With r2SCAN+U, we obtain for VCrSrO5 [#15] (absolute temperature 600 K) a lattice thermal conductivity (a) of 2.4 W/(m K), a lattice thermal conductivity (b) of 2.2 W/(m K) and a lattice thermal conductivity (c) of 2.4 W/(m K).

Calculations on Co3MgBiO8 [#166] (absolute temperature 300 K) with r2SCAN+U yield a lattice thermal conductivity of 24 W/(m K), an isotopically pure lattice thermal conductivity of 24 W/(m K), a lattice thermal conductivity in 100 nm grains of 12 W/(m K), a lattice thermal diffusivity of 9.1 mm²/s, an isochoric heat capacity of 2.60 MJ/(m³ K) and a heat capacity weighted anharmonic linewidth percent of frequency of 0.68.

With r2SCAN+rVV10, we obtain for Sn2Se3S [#6] (absolute temperature 600 K) a lattice thermal conductivity (a) of 0.71 W/(m K), a lattice thermal conductivity (b) of 4.5 W/(m K) and a lattice thermal conductivity (c) of 4.5 W/(m K).

Calculations on ilmenite-type manganese metastannate [#148] (absolute temperature 600 K) with r2SCAN+U yield a lattice thermal conductivity of 4.0 W/(m K), an isotopically pure lattice thermal conductivity of 4.0 W/(m K), a lattice thermal conductivity in 100 nm grains of 3.0 W/(m K), a lattice thermal diffusivity of 1.3 mm²/s, an isochoric heat capacity of 3.20 MJ/(m³ K) and a heat capacity weighted anharmonic linewidth percent of frequency of 4.3.

With r2SCAN+rVV10, we obtain for Y2Cs3Br9 [#167] (absolute temperature 300 K) a lattice thermal conductivity (a) of 0.29 W/(m K), a lattice thermal conductivity (b) of 0.29 W/(m K) and a lattice thermal conductivity (c) of 0.36 W/(m K).

With r2SCAN+U, we obtain for RuFeMg2O6 [#146] (absolute temperature 300 K) a lattice thermal conductivity of 11 W/(m K), an isotopically pure lattice thermal conductivity of 11 W/(m K), a lattice thermal conductivity in 100 nm grains of 6.7 W/(m K), a lattice thermal diffusivity of 3.8 mm²/s, an isochoric heat capacity of 3.01 MJ/(m³ K) and a heat capacity weighted anharmonic linewidth percent of frequency of 1.3.

With r2SCAN meta-GGA, we obtain for NbLi5O5 [#15] (absolute temperature 300 K) a lattice thermal conductivity (a) of 3.8 W/(m K), a lattice thermal conductivity (b) of 3.8 W/(m K) and a lattice thermal conductivity (c) of 3.5 W/(m K).

Calculations on PtAgF6 [#2] (absolute temperature 300 K) with r2SCAN meta-GGA yield a lattice thermal conductivity (a) of 1.6 W/(m K), a lattice thermal conductivity (b) of 1.8 W/(m K) and a lattice thermal conductivity (c) of 1.9 W/(m K).

With r2SCAN+rVV10, we obtain for hexagonal lanthanum tribromide [#176] (absolute temperature 300 K) a lattice thermal conductivity of 1.7 W/(m K), an isotopically pure lattice thermal conductivity of 1.8 W/(m K), a lattice thermal conductivity in 100 nm grains of 1.4 W/(m K), a lattice thermal diffusivity of 1.3 mm²/s, an isochoric heat capacity of 1.30 MJ/(m³ K) and a heat capacity weighted anharmonic linewidth percent of frequency of 2.3.

Calculations on In2CdSiAs4 [#121] (absolute temperature 300 K) with r2SCAN+rVV10 yield a lattice thermal conductivity (a) of 9.0 W/(m K), a lattice thermal conductivity (b) of 9.0 W/(m K) and a lattice thermal conductivity (c) of 7.9 W/(m K).

Calculations on beryllium aluminium silicate (Be3Al2Si6O18) [#192] (absolute temperature 300 K) with r2SCAN meta-GGA yield a lattice thermal conductivity of 16 W/(m K), an isotopically pure lattice thermal conductivity of 17 W/(m K), a lattice thermal conductivity in 100 nm grains of 7.5 W/(m K), a lattice thermal diffusivity of 7.8 mm²/s, an isochoric heat capacity of 2.10 MJ/(m³ K) and a heat capacity weighted anharmonic linewidth percent of frequency of 1.0. Measurements on it find a thermal conductivity of 8.4 W/(m K) (beryl, 273 K, natural mineral).

Calculations on trivanadium heptaoxide (V3O7) [#15] (absolute temperature 600 K) with r2SCAN+U yield a lattice thermal conductivity of 2.5 W/(m K), an isotopically pure lattice thermal conductivity of 2.5 W/(m K), a lattice thermal conductivity in 100 nm grains of 2.2 W/(m K), a lattice thermal diffusivity of 0.81 mm²/s, an isochoric heat capacity of 3.04 MJ/(m³ K) and a heat capacity weighted anharmonic linewidth percent of frequency of 6.0.

Calculations on Al2ZnGeN4 [#121] (absolute temperature 300 K) with r2SCAN meta-GGA yield a lattice thermal conductivity of 79 W/(m K), an isotopically pure lattice thermal conductivity of 87 W/(m K), a lattice thermal conductivity in 100 nm grains of 24 W/(m K), a lattice thermal diffusivity of 32 mm²/s, an isochoric heat capacity of 2.49 MJ/(m³ K) and a heat capacity weighted anharmonic linewidth percent of frequency of 0.43.

With r2SCAN+rVV10, we obtain for CuPt-ordered In2AsP (absolute temperature 300 K) a lattice thermal conductivity (a) of 32 W/(m K), a lattice thermal conductivity (b) of 32 W/(m K) and a lattice thermal conductivity (c) of 31 W/(m K).

Calculations on Sn3TiO8 [#71] (absolute temperature 600 K) with r2SCAN meta-GGA yield a lattice thermal conductivity of 9.7 W/(m K), an isotopically pure lattice thermal conductivity of 9.8 W/(m K), a lattice thermal conductivity in 100 nm grains of 7.1 W/(m K), a lattice thermal diffusivity of 3.0 mm²/s, an isochoric heat capacity of 3.26 MJ/(m³ K) and a heat capacity weighted anharmonic linewidth percent of frequency of 3.2.

With r2SCAN meta-GGA, we obtain for SrIn2SnO6 [R-3] (at 300 K) a lattice thermal conductivity of 8.5 W/(m K), an isotopically pure lattice thermal conductivity of 8.6 W/(m K), a lattice thermal conductivity in 100 nm grains of 5.1 W/(m K), a lattice thermal diffusivity of 4.0 mm²/s, an isochoric heat capacity of 2.12 MJ/(m³ K) and a heat capacity weighted anharmonic linewidth percent of frequency of 1.5.

Calculations on PuBr3-type dysprosium trichloride (absolute temperature 300 K) with r2SCAN+rVV10 yield a lattice thermal conductivity of 3.2 W/(m K), an isotopically pure lattice thermal conductivity of 3.2 W/(m K), a lattice thermal conductivity in 100 nm grains of 2.3 W/(m K), a lattice thermal diffusivity of 1.9 mm²/s, an isochoric heat capacity of 1.66 MJ/(m³ K) and a heat capacity weighted anharmonic linewidth percent of frequency of 2.8.

Calculations on ScCuOTe [#129] (absolute temperature 300 K) with r2SCAN meta-GGA yield a lattice thermal conductivity (a) of 2.6 W/(m K), a lattice thermal conductivity (b) of 2.6 W/(m K) and a lattice thermal conductivity (c) of 0.77 W/(m K).

Calculations on Ge3Si2O25P6 [#163] (absolute temperature 300 K) with r2SCAN meta-GGA yield a lattice thermal conductivity of 2.7 W/(m K), an isotopically pure lattice thermal conductivity of 2.7 W/(m K), a lattice thermal conductivity in 100 nm grains of 2.1 W/(m K), a lattice thermal diffusivity of 1.4 mm²/s, an isochoric heat capacity of 1.99 MJ/(m³ K) and a heat capacity weighted anharmonic linewidth percent of frequency of 2.5.

Calculations on Ta4FeNiO12 [#65] (absolute temperature 600 K) with r2SCAN+U yield a lattice thermal conductivity of 3.2 W/(m K), an isotopically pure lattice thermal conductivity of 3.2 W/(m K), a lattice thermal conductivity in 100 nm grains of 2.7 W/(m K), a lattice thermal diffusivity of 0.97 mm²/s, an isochoric heat capacity of 3.33 MJ/(m³ K) and a heat capacity weighted anharmonic linewidth percent of frequency of 7.5.

Calculations on Ir2S3 [R-3c] (at 600 K) with r2SCAN meta-GGA yield a lattice thermal conductivity of 14 W/(m K), an isotopically pure lattice thermal conductivity of 15 W/(m K), a lattice thermal conductivity in 100 nm grains of 8.5 W/(m K), a lattice thermal diffusivity of 5.9 mm²/s, an isochoric heat capacity of 2.42 MJ/(m³ K) and a heat capacity weighted anharmonic linewidth percent of frequency of 0.65.

With r2SCAN+U, we obtain for Sr6BiFeB6O18 [#148] (absolute temperature 300 K) a lattice thermal conductivity (a) of 1.3 W/(m K), a lattice thermal conductivity (b) of 1.3 W/(m K) and a lattice thermal conductivity (c) of 1.6 W/(m K).

Calculations on chromium heminitride (Cr2N) [#162] (absolute temperature 600 K) with r2SCAN meta-GGA yield a lattice thermal conductivity of 12 W/(m K), an isotopically pure lattice thermal conductivity of 12 W/(m K), a lattice thermal conductivity in 100 nm grains of 8.7 W/(m K), a lattice thermal diffusivity of 3.1 mm²/s, an isochoric heat capacity of 3.78 MJ/(m³ K) and a heat capacity weighted anharmonic linewidth percent of frequency of 1.2.

Calculations on WLa2O6 [#19] (absolute temperature 300 K) with r2SCAN meta-GGA yield a lattice thermal conductivity (a) of 2.3 W/(m K), a lattice thermal conductivity (b) of 2.3 W/(m K) and a lattice thermal conductivity (c) of 2.4 W/(m K).